r²SCAN on HSE06 geometries predicts that a defect pair of a substitutional Al impurity at the Hf site and a substitutional Al impurity at the Hf site in orthorhombic hafnium dioxide (#29) (charge -1, spin 1/2, about C1 symmetry, nucleus: O with 1 Al at 1.87 Å and 2 Hf at 2.15 to 2.26 Å, 2.85 Å from the atom with the most spin) (remark: this charge is never the stable one; the electron may be partly the host's own; in a test radical the isotropic part was over 25% off the all-electron value) has an isotropic part of the ¹⁷O hyperfine tensor of -8.43 MHz and an anisotropic part b of the ¹⁷O hyperfine interaction (A∥ = a_iso + 2b) of -6.97 MHz.